Simulation summary

- CuAu-ordered GaInP2 in P-4m2: LDA volume 22.2 Å³/atom
- cubic Ag2NiSn in F-43m: GGA-PBE volume 17.2 Å³/atom
- lead selenide, nanosheet: PET-OMAD-S (machine-learned potential) in-plane ⟨Y_2D⟩ 44.12 N/m
- monoclinic Ge3C in P21/m: MS2 average DOS within approximately ±0.2 eV of the Fermi level 0.156 states/eV per atom
- orthorhombic Ga2B2N3As in Pmm2, 8 GPa: GLLB-SC electron band mass 0.51 m_0
- orthorhombic Hf2CoPd2Si4 in Imm2: GGA-PBE E_f -0.33 eV/atom
- hexagonal Au2AlSn in P-6m2, under uniaxial strain of -2.25% in the [0001] direction, other dimensions fixed: WC average DOS within approximately ±0.2 eV of the Fermi level 0.284 states/eV per atom, mean carrier speed at the Fermi energy 10.83 10⁵ m/s
- monoclinic Li5TaO5 in C2/m, -1.6% uniaxial strain parallel to [100]: HSE calculated E_g^dir 5.359 eV
- trigonal Sr3Zr2NbO9 in P-3m1, +0.75% uniaxial strain parallel to [11-20]: GGA-PBE volume 14.2 Å³/atom
- cubic RuCoAl2 in Fm-3m: MACE-MPA-0 (machine-learned potential) bulk modulus K 203 GPa
- tetragonal ordered CdS0.5Se0.5 in P-4m2: HSE calculated band gap E_g 1.81 eV
- SrCuOF in P4/nmm: SevenNet-0 (machine-learned potential) volume 14.1 Å³/atom